With PBEsol (partly with r²SCAN force constants) + T-matrix and Boltzmann transport, we obtain for Be_C in 4H-carborundum (4H, C(k) site, q = -2, defect concentration 1×10²⁰ cm⁻³, free-carrier scattering neglected) (remark: the same calculation in r2SCAN missed its lab check on dopants that give free carriers; the defect's scattering is probably a little low; the change in the bonds probably reaches beyond the atoms calculated) a lattice thermal conductivity at 300 K (perpendicular to c) of 261 W/(m K) and a lattice thermal conductivity at 300 K (along c) of 228 W/(m K).